First-principles data

crystal; system; functional; remark; F 1s core ionization energy (relative to the vacuum level of the surface with no adsorbate, calibrated using one experimental peak) [eV]
monoclinic HfO₂ with a fluorinated (001) face carrying bridging fluorine at an areal density of 7.6 nm⁻²; "surface F atom (bonded to Hf; 0.9 Å above the adsorbate-free surface's top heavy atom) beside reacted F2 (split into 2 × F (on Hf)), at a coverage of 0.95/nm²"; HSE06 ΔSCF on r2SCAN+rVV10 geometries; "its lab check passed, but had no case like this; one of several forms of this termination; the surface is metastable, as it has a lower form; other products may be lower"; 690.35